DFT results

Ce-doped MgZnO2 (Pmc2₁), 12.5% Ce_Mg, 2.6×10²¹ cm⁻³ (ordered alloy, periodic array of neutral dopants, at the undoped r2SCAN lattice, no spin-orbit coupling) was studied in TASK on r2SCAN geometries (remark: the same calculation in HSE06 missed its lab check; the mass is rough, as the band is strongly mixed), where its m*_e,opt equals 0.765 mₑ and its bare free-carrier plasmon energy equals 2.18 eV.